We ran optB88-vdW//rev-vdW-DF2 on CHCHC on Si-terminated tetragonal WSi2(112) (remark: the same calculation in rev-vdW-DF2 missed its lab check) and found that its energy of formation from CH4(g) and H2(g) is 3.04 eV. When a C atom (bonded to 2 H, N and C) of intact adsorbed AlH3(NEtMe2) on α-cristobalite SiO2(101) with 4.9 single silanols per nm² (coverage 0.61 per nm²) is calculated with PBEsol ΔSCF on r2SCAN+rVV10 geometries (remark: not checked against measurements), the core-level C 1s binding-energy shift (relative to C bonded to 2 H, N and C in gaseous AlH3(NEtMe2)) is -0.45 eV. When HfO2 with the monoclinic P21/c structure, Fe acceptors on 12.5% of the cation sublattice, O-site vacancies (3.12%) providing charge compensation (unstressed, disorder represented by a single Hf28Fe4O62 quasirandom cell) is calculated with r2SCAN, the tr(ε^S)/3 (static, relative) is 18.1, the lowest principal low-frequency permittivity at constant strain, electronic plus ionic is 15.6, the intermediate principal component of the static permittivity tensor (clamped) is 18.5 and the largest principal static εr at constant strain is 20.3. When the gas-phase dissociative ionization e⁻ + Ir(allyl)(CO) → Ir(allyl)⁺ + CO + 2 e⁻ is calculated with ωB97M-V//ωB97X-D3(BJ) (remark: not checked against measurements), the thermochemical threshold at 0 K is 9.30 eV.